HSE06 on r²SCAN geometries run on amorphous InGaZnO4 generated with a cooling rate of 3 K/ps, O atom (bonded to 2 In and 2 Ga at 1.92 to 2.25 Å), quenched structure 1, no defects (remark: such values missed their lab check; a learned potential made the glass) finished: ¹⁷O quadrupole coupling C_Q (eQV_zz/h) = -1.68 MHz